Calculated properties

PBE0-D3(BJ)//ωB97X-D3(BJ) run on gas-phase dissociative ionization e⁻ + IrMeCl2 → IrCl2⁺ + CH3 + 2 e⁻ (remark: not checked against measurements) finished: reaction threshold energy from thermochemistry at 0 K = 12.15 eV